DFT results

Calculations on Cu2O2(SeO4) (C2) with r2SCAN+rVV10 (remark: the magnetic order is undecided) yield a magnetic moment per atom of 0.04 μB/atom.
With r2SCAN+U, we obtain for chromium rhenium oxide (CrReO4) (P-1) a magnetic moment per atom of 0.00 μB/atom.
With r²SCAN, we obtain for Al4GeC2 (Fd-3m) a magnetic moment per atom of 0.00 μB/atom.
With r2SCAN+rVV10, we obtain for defect stannite ZnGa2Se4 (I-42m) a magnetic moment per atom of 0.00 μB/atom.
With r²SCAN, we obtain for Ba2TiVO6 (I41/amd) a magnetic moment per atom of 0.10 μB/atom.
Calculations on V2SiO6 (Pnma) with r2SCAN+U yield a magnetic moment per atom of 0.00 μB/atom.
Calculations on MgRu (C2221) with r²SCAN yield a magnetic moment per atom of 0.12 μB/atom.
With r2SCAN+U, we obtain for zirconium titanium oxide (ZrTiO3) (Pbca) a magnetic moment per atom of 0.00 μB/atom.
Calculations on intermetallic Ta4Mn (R-3m) with r²SCAN yield a magnetic moment per atom of 0.00 μB/atom.
Calculations on CaIn3Ge4 (P2/c) with r²SCAN yield a magnetic moment per atom of 0.00 μB/atom.
With r²SCAN, we obtain for B20 CoGe (P213) (remark: the magnetic order is undecided) a magnetic moment per atom of 0.00 μB/atom.
With r²SCAN, we obtain for CuWO3 (Cm) a magnetic moment per atom of 0.00 μB/atom.
With r²SCAN, we obtain for gadolinium iridium oxide (Gd2IrO5) (P4/ncc) (remark: the magnetic order is undecided) a magnetic moment per atom of 0.00 μB/atom.
With r2SCAN+U, we obtain for KSrTiRuO6 (F-43m) a magnetic moment per atom of 0.00 μB/atom.
Calculations on copper cobalt selenide (CuCoSe2) (I-42d) with r2SCAN+rVV10 yield a magnetic moment per atom of 0.00 μB/atom.
With r²SCAN, we obtain for intermetallic V4Ni5 (I4/mmm) a magnetic moment per atom of 0.00 μB/atom.